Calculated properties

PBE0-D3(BJ) run on gaseous AlCl2F finished: Al-Cl distance (centre to ligand) = 2.064 Å, Al-F distance (centre to ligand) = 1.633 Å, intrinsic atomic orbital charge on the central Al = 1.30 e, Bader charge on the central Al = 2.46 e
PBE0-D3(BJ) run on gaseous AlCl2(NiPr2) finished: Al-Cl distance (centre to ligand) = 2.089 Å, Al-N distance (centre to ligand) = 1.758 Å, intrinsic atomic orbital charge on the central Al = 1.05 e, Bader charge on the central Al = 2.40 e
ωB97X-D3(BJ) run on gaseous AlCl(OEt)⁻, singlet, anion of: chloro(ethoxo)aluminium finished: Al-Cl distance = 2.338 Å, Al-O distance = 1.766 Å, Cl-Al-O angle = 99 degrees
ωB97X-D3(BJ) run on the product complex of the gas-phase ligand exchange PtCl2(CO)2 + Al(CH3)3 → Pt(CH3)Cl(CO)2 + Al(CH3)2Cl, singlet finished: Al-Cl distance (bond that the reaction forms) = 2.18 Å, Al-Cl Mayer bond order (bond that the reaction forms) = 0.90
ωB97X-D3(BJ) run on TS of the ligand exchange SiHCl3(g) + Al(CH3)3(g) → SiHCl2CH3(g) + Al(CH3)2Cl(g), singlet path finished: Al-Cl distance (forming bond) = 2.25 Å, Al-Cl Mayer bond order (forming bond) = 0.67
ωB97X-D3(BJ) run on ligand-transfer intermediate in the gas-phase reaction WO2Cl2 + AlH3 → WH(O)2Cl + AlH2Cl, singlet, with both the old and the new bonds finished: Al-Cl distance (bond that the reaction forms) = 2.25 Å, Al-Cl Mayer bond order (bond that the reaction forms) = 0.71
ωB97X-D3(BJ) run on exchange reaction AlCl3(g) + Al(C2H5)3(g) → Al(C2H5)Cl2(g) + Al(C2H5)2Cl(g) finished: Al-Cl distance (reacting bond in the first reactant) = 2.07 Å, Al-Cl Mayer bond order (reacting bond in the first reactant) = 1.27, Hirshfeld charge on the Al in the first reactant = 0.54 e, Al-C distance (reacting bond in the second reactant) = 1.96 Å, Al-C Mayer bond order (reacting bond in the second reactant) = 1.03, Hirshfeld charge on the Al in the second reactant = 0.57 e
ωB97X-D3(BJ) run on gaseous AlCl2(StBu)⁺, doublet, cation of: (tert-butanethiolato)dichloroaluminium finished: Al-Cl distance (center to ligand) = 2.039 Å, Al-S distance = 2.299 Å, Cl-Al-Cl angle = 134 degrees, smallest Cl-Al-S angle = 112 degrees, largest Cl-Al-S angle = 113 degrees
ωB97X-D3(BJ) run on an intermediate of the gas-phase ligand exchange MoCl5 + AlI3 → MoCl4I + AlClI2, doublet, with both the old and the new bonds finished: Al-Cl distance (bond that the reaction forms) = 2.23 Å, Al-Cl Mayer bond order (bond that the reaction forms) = 0.73
ωB97X-D3(BJ) run on gaseous AlCl2(NCO)⁻, doublet, anion of: dichloro(isocyanato)aluminium finished: Al-Cl distance (center to ligand) = 2.188 Å, Al-N distance = 1.848 Å, Cl-Al-Cl angle = 108 degrees, Cl-Al-N angle = 107 degrees
ωB97X-D3(BJ) run on ligand-transfer intermediate in the gas-phase reaction Al(CH3)2Cl + Zn(C2H5)2 → Al(C2H5)(CH3)2 + Zn(C2H5)Cl, singlet, with both the old and the new bonds finished: Al-Cl distance (bond that the reaction breaks) = 2.28 Å, Al-Cl Mayer bond order (bond that the reaction breaks) = 0.58, Zn-C distance (bond that the reaction breaks) = 2.12 Å, Zn-C Mayer bond order (bond that the reaction breaks) = 0.57, Al-C distance (bond that the reaction forms) = 2.15 Å, Al-C Mayer bond order (bond that the reaction forms) = 0.52
ωB97X-D3(BJ) run on the product complex of the gas-phase ligand exchange SiHCl3 + Al(CH3)3 → SiHCl2CH3 + Al(CH3)2Cl, singlet finished: Al-Cl distance (bond that the reaction forms) = 2.15 Å, Al-Cl Mayer bond order (bond that the reaction forms) = 1.00
ωB97X-D3(BJ) run on product complex of the gas-phase ligand exchange WOCl4 + Al(N(CH3)2)3 → WO(N(CH3)2)Cl3 + Al(N(CH3)2)2Cl, singlet finished: Al-Cl distance (bond that the reaction forms) = 2.23 Å, Al-Cl Mayer bond order (bond that the reaction forms) = 0.75
ωB97X-D3(BJ) run on TS of the ligand exchange WCl6(g) + Al(C2H5)3(g) → W(C2H5)Cl5(g) + Al(C2H5)2Cl(g), singlet path finished: Al-Cl distance (forming bond) = 2.30 Å, Al-Cl Mayer bond order (forming bond) = 0.51
ωB97X-D3(BJ) run on product-side complex on the gas-phase ligand-exchange pathway from MoO2Cl2 + AlH3 to MoH(O)2Cl + AlH2Cl, singlet finished: Al-Cl distance (bond that the reaction forms) = 2.34 Å, Al-Cl Mayer bond order (bond that the reaction forms) = 0.52
ωB97X-D3(BJ) run on gaseous AlCl2(NMe2)⁺, doublet, cation of: dichloro(dimethylamido)aluminium finished: Al-Cl distance (center to ligand) = 2.035 Å, Al-N distance = 1.914 Å, Cl-Al-Cl angle = 134 degrees, Cl-Al-N angle = 113 degrees